Calculated properties

According to AM05, Pb₂NbZrO₆ (P4/mmm, no. 123) has a calculated band gap of 0.0 eV.